Computed values

| Formula | Case | Theory | Remark | Result |
|---|---|---|---|---|
| Si(111) covered by 1 ML F (one per top Si atom) | etch step (*Si)3Si• + CH2F2(g) → (*Si)3SiF + CH2F(g) (the dangling bond taking F from CH2F2), 1.15 nm² cell | RPBE//r2SCAN+rVV10 | r2SCAN+rVV10 missed its lab check on barriers; its electronic state is in doubt; semilocal DFT tends to lower or remove radicals' barriers | activation energy from the adsorbed state 0.82 eV; transition-state energy vs. reactants at infinite separation 0.87 eV; ETS − E_products(ads) 1.22 eV; largest cumulative energy rise from any state to a later one on the reaction and desorption pathway 0.87 eV |
| low-cristobalite SiO2(101) with 4.9 single silanol groups per square nanometre | reaction O-SiMe2(NMe2)* + H2O → O-SiMe2(OH)* + HNMe2 (co-reactant's ligand exchange; following O-H* + SiMe2(NMe2)2 → O-SiMe2(NMe2)* + HNMe2; the grafted Si is bonded to one O of the surface), 1.63 nm² cell | HSE06-D3(BJ)//r2SCAN+rVV10 | r2SCAN+rVV10 missed its lab check on barriers; a higher saddle may lie on the way | activation energy from the adsorbed state 1.04 eV; saddle-point energy relative to the separated reactants 0.29 eV; barrier for the back reaction of the adsorbed products 0.68 eV |